Computed values

Calculations on W<sub>2</sub>B (space group I4/mcm, #140) with HSE06 yield a density of states within about 0.4 eV of the Fermi energy of 0.411 states/eV per atom.

Calculations on Au<sub>4</sub>In (space group C2/m, #12) with r2SCAN+D3(BJ)-ATM yield a density of states within about 0.4 eV of the Fermi energy of 0.277 states/eV per atom.

With optB88-vdW, we obtain for Bi at the Ge position (Bi<sub>Ge</sub>) (next to 4 Ge, 1 Nb, 5 Si and 4 Ti) in Ti<sub>3</sub>NbGe<sub>5</sub>Si<sub>3</sub> (space group P2, #3) (1 out of 15) a density of states within about 0.4 eV of the Fermi energy of 0.347 states/eV per atom.

With r2SCAN+rVV10, we obtain for ZrTi<sub>2</sub>PtSi<sub>4</sub> (space group Pm, #6) a density of states within about 0.4 eV of the Fermi energy of 0.535 states/eV per atom.

With OFR2, we obtain for Mn<sub>4</sub>N (space group Pm-3m, #221) (remark: doubtful) a density of states within about 0.4 eV of the Fermi energy of 0.797 states/eV per atom, a spin polarization near the Fermi level of 51.71 % and a largest local magnetic moment (spin contribution) of 3.399 μ_B. Measurements on it find an ordered moment of 3.9 μB (for Mn, corner site, neutron diffraction).

Calculations on Si at the Ga position (Si<sub>Ga</sub>) in ZrCu<sub>2</sub>Ga (space group Fm-3m, #225) (1 out of 8) with PBEsol yield a density of states within about 0.4 eV of the Fermi energy of 0.307 states/eV per atom.

With r2SCAN, we obtain for the neutral Sn vacancy (V<sub>Sn</sub>) in Pt<sub>5</sub>Sn (space group Cmmm, #65) (calculated in a cell of 36 atoms) a density of states within about 0.4 eV of the Fermi energy of 0.805 states/eV per atom.

With PBEsol, we obtain for Ag<sub>7</sub>Mn (space group P-1, #2) a density of states within about 0.4 eV of the Fermi energy of 0.366 states/eV per atom, a spin polarization near the Fermi level of -27.02 % and a largest local magnetic moment (spin contribution) of 3.934 μ_B.

With PBEsol, we obtain for ordered In<sub>0.5</sub>Al<sub>0.5</sub>S (space group C2/m, #12) a density of states within about 0.4 eV of the Fermi energy of 0.068 states/eV per atom.

Calculations on Au at the Pd position (Au<sub>Pd</sub>) in Sc<sub>4</sub>PdNi<sub>3</sub> (space group R-3m, #166) (1 out of 4) with HSE03 yield a density of states within about 0.4 eV of the Fermi energy of 0.563 states/eV per atom.

Calculations on Ta<sub>17</sub>CuN<sub>18</sub> (space group R3m, #160) with r2SCAN yield a density of states within about 0.4 eV of the Fermi energy of 0.192 states/eV per atom.

Calculations on Sb at the Sn position (Sb<sub>Sn</sub>) (4-fold site) in MgIr<sub>2</sub>Sn<sub>2</sub> (space group P2/c, #13) (1 out of 12) with HSE06 yield a density of states within about 0.4 eV of the Fermi energy of 0.330 states/eV per atom.

With PBEsol, we obtain for MgSc<sub>2</sub>In (space group Fm-3m, #225) a density of states within about 0.4 eV of the Fermi energy of 0.786 states/eV per atom.

With rev-vdW-DF2, we obtain for a neutral Ir antisite on the Al site (Ir<sub>Al</sub>) in TaIrAl (space group P-62m, #189) (calculated in a cell of 27 atoms) a density of states within about 0.4 eV of the Fermi energy of 0.442 states/eV per atom.

With HISS+SOC, we obtain for Ag<sub>12</sub>AlSn<sub>3</sub> (space group P4/mmm, #123) (remark: doubtful) a density of states within about 0.4 eV of the Fermi energy of 0.227 states/eV per atom.

Calculations on Ca<sub>2</sub>RhAl<sub>3</sub> (space group P6<sub>3</sub>/mmc, #194) with r2SCAN+D3(BJ)-ATM+SOC yield a density of states within about 0.4 eV of the Fermi energy of 0.459 states/eV per atom.

With PBEsol, we obtain for Br at the S position (Br<sub>S</sub>) in 3R-LiTiS<sub>2</sub> (space group R-3m, #166) (5.56% Br doping) a density of states within about 0.4 eV of the Fermi energy of 0.450 states/eV per atom.

Calculations on Li substituting for Mg (next to 1 Cu, 9 Mg and 2 Y) in Mg11YCu (space group C2/m) (4.55% Li) with MS-B86bl yield a density of states within about 0.4 eV of the Fermi energy of 0.446 states/eV per atom.

With PBEsol, we obtain for YPd (space group P21/m) (remark: doubtful: it relaxed to a cell whose proportions differ from the given one's by over 8%) a density of states within about 0.4 eV of the Fermi energy of 0.651 states/eV per atom.

With PBEsol, we obtain for La<sub>4</sub>Au<sub>2</sub>Ag<sub>3</sub> (space group P-3m1, #164) a density of states within about 0.4 eV of the Fermi energy of 0.772 states/eV per atom.

Calculations on a neutral Mn antisite on the Sc site (Mn<sub>Sc</sub>) in ScMnRuSi<sub>2</sub> (space group I-4m2, #119) (calculated in a cell of 25 atoms) with HISS yield a density of states within about 0.4 eV of the Fermi energy of 0.294 states/eV per atom, a spin polarization near the Fermi level of -2.67 %, a total magnetization of the cell of 19.77 μ_B and a largest local magnetic moment (spin contribution) of 4.542 μ_B.

Calculations on the neutral Nb vacancy (V<sub>Nb</sub>) (site 2 of 3) in Nb<sub>4</sub>WCr<sub>3</sub>N<sub>4</sub> (space group Amm2, #38) (calculated in a cell of 24 atoms) with SCAN yield a density of states within about 0.4 eV of the Fermi energy of 0.394 states/eV per atom.

Calculations on Sr substituting for Ca in Ca2Rh3Pt (space group R-3m) (1 in 8) with HSE06 yield a density of states within about 0.4 eV of the Fermi energy of 0.508 states/eV per atom.

Calculations on Ru at the Fe position (Ru<sub>Fe</sub>) (site 5 of 5) in Fe<sub>5</sub>Co<sub>7</sub> (space group P3m1, #156) (6.67% Ru doping) with r2SCAN yield a density of states within about 0.4 eV of the Fermi energy of 0.940 states/eV per atom, a spin polarization near the Fermi level of -63.07 %, a total magnetization of the cell of 72.21 μ_B and a largest local magnetic moment (spin contribution) of 2.683 μ_B.

With PBEsol, we obtain for a neutral Ge-on-C antisite in Sn2Si3C2Ge3 (space group C2) (30-atom cell) a density of states within about 0.4 eV of the Fermi energy of 0.128 states/eV per atom.

With r2SCAN, we obtain for Ti5Nb5Si6 (space group Cm) a density of states within about 0.4 eV of the Fermi energy of 0.731 states/eV per atom.

With r2SCAN, we obtain for BaMn<sub>3</sub>O<sub>6</sub> (space group C2/m, #12) (remark: not the ground state) a density of states within about 0.4 eV of the Fermi energy of 0.159 states/eV per atom, a spin polarization near the Fermi level of 99.51 % and a largest local magnetic moment (spin contribution) of 3.349 μ_B.

Calculations on W at the Nb position (W<sub>Nb</sub>) in NbMo<sub>5</sub> (space group C2/m, #12) (1 out of 6) with PBEsol yield a density of states within about 0.4 eV of the Fermi energy of 0.578 states/eV per atom.

With r2SCAN+D3(BJ)-ATM, we obtain for Ga at the Al position (Ga<sub>Al</sub>) (4-fold site) in Ba<sub>5</sub>InAl<sub>5</sub> (space group P-6m2, #187) (1 out of 15) (remark: doubtful: the cells may differ in a second way, such as a distortion that only some of them made, so their differences needn't come from the stated change) a density of states within about 0.4 eV of the Fermi energy of 0.577 states/eV per atom.

With rMS-RPBEl, we obtain for Hg at the Ga position (Hg<sub>Ga</sub>) (4-fold site) in Ca<sub>2</sub>AgGa<sub>3</sub>Al<sub>4</sub> (space group C222, #21) (1 out of 9) a density of states within about 0.4 eV of the Fermi energy of 0.294 states/eV per atom.

With HSE12s, we obtain for Ag<sub>2</sub>Cu<sub>7</sub> (space group R-3, #148) a density of states within about 0.4 eV of the Fermi energy of 0.223 states/eV per atom.

With HISS, we obtain for neutral B at an interstitial site (B<sub>i</sub>) in RhIn<sub>2</sub> (space group I4/mcm, #140) (calculated in a cell of 24 atoms) a density of states within about 0.4 eV of the Fermi energy of 0.346 states/eV per atom.